We ran PBEsol on monoclinic Sc2TaNbO8 [No. 5] and found that its theoretical band gap is 3.30 eV.
When tetragonal Pb2HfRuO6 [No. 87] ((110) biaxial strain, ε = +1.2%) is calculated with PBEsol, the lattice constant c is 8.169 Å, the density is 10.04 g/cm³, the mean distance to the nearest neighbour is 2.121 Å, the shortest distance from Hf to its first shell of neighbours is 2.044 Å, the longest distance from Hf to its first shell of neighbours is 2.084 Å and the strain normal to the (110) plane is -0.744 %.
When monoclinic Ge2In2STe4 [No. 8] (P = 8 GPa) is calculated with r2SCAN, the volume is 24.6 Å³/atom.
When HfSSe [R3m] (+1.2% uniaxial strain along [1-100]) is calculated with r2SCAN+D3(BJ), the lattice constant a is 3.609 Å, the lattice constant c is 19.03 Å, the density is 6.773 g/cm³, the mean distance to the nearest neighbour is 2.597 Å, the shortest distance from Hf to its first shell of neighbours is 2.553 Å and the longest distance from Hf to its first shell of neighbours is 2.695 Å.